Calculated properties

1. bare (110) face of tungsten, reaction HfCl4 → HfCl3* + Cl* at a full inhibitor layer of ethanethiol (bound by EtSH → C2H5S* + ½ H2; 6.1 per nm²), at a gas pressure of 10 Pa, in a 1.48 nm² simulation cell: transition-state theory on rev-vdW-DF2//r2SCAN+rVV10 (remark: not checked against measurements; a product has no bond to the surface, and might desorb; an unconfirmed saddle; other bonds change too; the inhibitors move aside, over an unknown barrier; with estimated vibrations) lg(k<sub>rev</sub>/s⁻¹), T = 250 °C 8.9